At the RPBE on r2SCAN+rVV10 geometries level, a ferroelectric Pca2_1 HfO2(111) film sandwiched between Ru(0001) electrodes under short-circuit conditions (6 cation planes thick, hcp Ru strained to fit the film, abrupt single-domain model, polarization counted from cubic fluorite, with 1/2 F added for each outermost cation at its top interface, at the top electrode) (remark: the same calculation in r2SCAN+rVV10 missed its lab check; includes any change in the interface's bonding) shows a Δφ_Bn on switching P from pointing toward the electrode to pointing away from it of 0.32 eV.
According to DFT (r2SCAN), HfO2:Mg,Mo (6.25 and 6.25 cat%, respectively) in the monoclinic P21/c phase (σ = 0, single SQS configuration, Hf28Mg2Mo2O64) (remark: not checked against measurements) has a shortest cell edge in the pseudocubic setting of 5.097 Å, an intermediate edge length of the pseudocubic cell of 5.158 Å and a longest pseudocubic lattice parameter of 5.284 Å.
At the DFT (r2SCAN) level, one H substituting for O in amorphous In-Si-Zn oxide (In:Si:Zn = 3:1:2) (E_F at the conduction band edge, referenced to half the total energies of O2 and H2) (remark: a learned potential made the glass; not checked against measurements) shows a site-to-site standard deviation of the formation energy in charge state +1 of 0.34 eV.
At the PBE0-D3(BJ)//ωB97X-D3(BJ) level, the vapor-phase conversion of IrCl(CO)3 and SiH2Cl2 into IrH(CO)3 and SiHCl3 by exchange of ligands (remark: not checked against measurements) shows an enthalpy of the singlet transition state for step 2 of 2 relative to the separated reactants at 298 K of 20.7 kJ mol⁻¹.
According to r2SCAN+rVV10, the reaction F(g) → F(surface) on initially bare 4H-SiC(11-20) after adsorption of 1.9 F per nm² (A = 1.07 nm² per surface cell) (remark: this method missed its lab check on metals) has an average reaction energy from zero to this coverage of -5.64 eV.
At the r2SCAN on r2SCAN+rVV10 geometries level, MoS2 (2H polytype, P63/mmc) containing 7.7×10²⁰ Br atoms per cm³ on 2.08% of its S lattice sites (no SOC, bulk layered, periodic neutral dopants at the undoped r2SCAN+rVV10 lattice constants, 3m site) (remark: not checked against measurements; another form is close in energy, and other methods may prefer it; its carriers are neither clearly free nor bound) shows a calculated shift in bandgap energy from the undoped to the doped crystal (host-like band edges) of -0.054 eV.
According to harmonic transition-state theory on rev-vdW-DF2, *BHF2 → *BHF + *F over Rh(100) (remark: this method missed its lab check on barriers; the path may rise further; only an estimate, as no saddle converged; further bonds break past the saddle) has a decadic logarithm of the forward rate coefficient in s⁻¹ at 200 °C of 7.4, a decadic logarithm of the forward rate coefficient in s⁻¹ at 300 °C of 8.3, a decadic logarithm of the forward rate coefficient in s⁻¹ at 400 °C of 8.9 and a log10 of the reactive sticking probability at 300 °C of -5.5.
At the hybrid DFT (HSE06) level, a Sb_Ga center in zinc-blende GaAs (M_tot = 0 μ_B at q = +2, M_tot = 1 μ_B at q = +1) (remark: such barriers missed their lab check, and real ones can be far lower) shows a Marcus activation energy for electron capture by the defect in charge state +2 of 0.21 eV, a classical h⁺ capture barrier (CCD curve crossing, q_initial = +1) of 0.57 eV and a Marcus barrier height for hole trapping at the defect with charge +1 of 0.52 eV.
According to HSE06 on r2SCAN geometries, an O atom (bonded to 1 Ga and 2 Zn; 3.77 Å from the defect) at an O vacancy holding one H (charge -1; as H on metal; the missing O was bonded to 1 Ga and 3 Zn; nearest metals Ga at 1.6 Å, Zn at 1.8 Å, Zn at 2.1 Å, Zn at 2.7 Å and Ga at 3.2 Å) in a-GaZnO (Ga:Zn = 1:5) (remark: such values missed their lab check; a learned potential made the glass; metals trap two of the electrons, and in HSE06 such forms are almost never as stable as charge +1) has a ¹⁷O NMR quadrupolar coupling parameter C_Q of 4.94 MHz.
At the r2SCAN on r2SCAN+rVV10 geometries level, an O atom (bonded to H and C, and to Pd of the surface) of intact adsorbed EtOH on pristine Pd(111) (θ = 0.95 nm⁻²) shows an O Bader charge (ground state) of -1.15 e, a Bader atomic charge q(O) in the core-hole final state, hole charge counted of -0.81 e and an adsorbate's uptake of Bader electrons in response to core ionisation (overstates the charge transfer) of 0.38.
According to rev-vdW-DF2, the band of the rock of CH3 bonded to Si (the 2nd highest in wavenumber of 3 such; one mode per cell) at the reacting site before the step O-H* + O-SiMe2(NMe2)* → (O)2SiMe2* + HNMe2 (earlier: SiMe2(NMe2)2 binds at O-H and loses NMe2 as HNMe2) on amorphous InGaZnO4 surface with 6.9 OH groups per nm² (A_cell = 1.2 nm²) (remark: not checked against measurements; one small patch, and a learned potential made the glass) has an I_IR per cell (E ⊥ surface) of 0.1 km/mol.
At the DFT (r2SCAN) level, Ga at the bcc-Mo Σ17 (530)[001] symmetric tilt grain boundary (solute on the Mo site 3.0 Å away from the interface plane, boundary area of 0.87 nm² per solute atom) (remark: this method missed its lab check) shows an energy change on moving the solute from a substitutional site in bulk Mo to the segregation site of -0.25 eV.
According to r2SCAN+rVV10, Al-doped layered hexagonal Zn0.67Mg0.33O with charge-compensating cation vacancies (Al on 8.33%, vacancies on 4.17% of cation sites), layers held flat (σ = 0, single SQS configuration, Zn26Mg16Al4O48) has a CN_eff(O) of 4.4 and a mean bond length at O sites of 2.002 Å.
According to r2SCAN molecular dynamics, the recoil ejection of Al from the surface of AlN(10-10) terminated by one OH per surface Al atom and one H per surface N atom (primary knock-on atom Al, 3.09 Å deeper than the outermost atom, 4 Al–N bonds to the slab, directed along the normal toward vacuum, 0.93 nm² cell, 0 K) (remark: not checked against measurements; it probably has to squeeze past another atom; a weaker kick sends it skimming sideways, and might free it in the end) has an E_th for recoil ejection of 24.6 eV and a recoil threshold energy normalised by the frozen-atom removal energy of 1.77.
At the RPBE//r2SCAN+rVV10 level, the reaction NH3(g) + C2H5* → NH2* + C2H6(g) (exchange with a surface group; the molecule's H atom bonds to the surface group's C atom, and the rest of the molecule stays on the surface) at a surface Ga atom on otherwise H-covered GaN(0001) (H on three top atoms in four, a neighbouring Ga bears H, 1.05 nm² cell) (remark: not checked against measurements) shows a reaction energy excluding product desorption (separated reactants to adsorbed products) of -0.28 eV and a ΔE_des of the gaseous product of -0.58 eV.
According to ωB97X-D3(BJ), the vapor-phase conversion of GeH4 and Al(C2H5)3 into GeH3CH2CH3 and AlH(C2H5)2 by exchange of ligands has a Ge–C internuclear separation for the new bond in the first-listed product of 1.95 Å, a Mayer's bond order for the new germanium-carbon bond in the first-listed product of 1.02, a Hirshfeld stockholder charge on the first product's germanium atom of 0.27 e, a r_Al–H (new bond in product 2) of 1.60 Å, a Mayer bond order of the new Al-H bond in the second product of 0.95 and a charge on the aluminum centre in the second product by Hirshfeld partitioning of 0.54 e.